{"formula": "CaFeRuO4", "sg": "Pnma, no. 62", "xc": "r²SCAN+U", "density [g cm⁻³]": 4.83}